Simulation summary

crystal  system  functional  remark  integrated IR absorption intensity per cell, polarised along the surface normal [km/mol]
hydroxylated α-cristobalite SiO2(101) (single silanols, 4.9 OH/nm²)  band of the O-H stretch of weakly hydrogen-bonded OH bonded to Si (the higher in wavenumber of 2 such; one mode per cell) at the reacting site before the step O-HfI3* + H2O → O-HfI2(OH)* + HI (earlier: HfI4 binds at O-H and loses I as HI), 1.6 nm² cell  r2SCAN+rVV10  not checked against measurements  2.6